DSH run on y-YPS finished: theoretical widest band gap in the vicinity of the Fermi level = 9.035 eV, theoretical E_gap (HOMO-LUMO) = 9.035 eV
HSE06 run on ullmannite-type IrSbSe, bismuth substituting for antimony (Bi_Sb), 1 out of 8 finished: theoretical widest band gap in the vicinity of the Fermi level = 1.686 eV, theoretical E_gap (HOMO-LUMO) = 1.686 eV
r2SCAN0 run on GeSH₂ [#8], neutral hydrogen-site vacancy (V_H) (site 1 of 2), supercell of 36 atoms (remark: doubtful) finished: theoretical widest band gap in the vicinity of the Fermi level = 2.048 eV
HSE06 run on BaLaNO [Pmc21], neutral Ba vacancy, 32-atom cell finished: theoretical widest band gap in the vicinity of the Fermi level = 1.135 eV, theoretical E_gap (HOMO-LUMO) = 1.135 eV, net spin magnetic moment per cell = 2 μB, maximum site-projected spin moment = 0.763 μB
r2SCAN run on InGa₂Al₄N₇ [#160] finished: theoretical widest band gap in the vicinity of the Fermi level = 1.753 eV, theoretical E_gap (HOMO-LUMO) = 1.753 eV
HSE06 run on Rb₂K₂CdP₂ [#166], strontium substituting for rubidium (Sr_Rb), 1 out of 8 (remark: doubtful: the cells may be in different spin or electronic states, so their differences needn't come from the stated change) finished: theoretical widest band gap in the vicinity of the Fermi level = 0.822 eV
HSE06 run on wurtz-stannite MgCu₂SiSe₄, bismuth substituting for silicon (Bi_Si), 1 out of 4 finished: theoretical widest band gap in the vicinity of the Fermi level = 1.314 eV, net spin magnetic moment per cell = 1 μB, maximum site-projected spin moment = 0.134 μB
HISS run on Cd₈S₂Se₅Te [#8] finished: theoretical widest band gap in the vicinity of the Fermi level = 1.507 eV, theoretical E_gap (HOMO-LUMO) = 1.507 eV